Computed values

- a single Cu adatom on Cu(111) with Sb in a quarter of its top layer: r2SCAN+rVV10 (remark: this method missed its lab check on metal adatoms; the added element's arrangement is assumed) E_ads (vs. isolated atom, negative = bound) -2.784 eV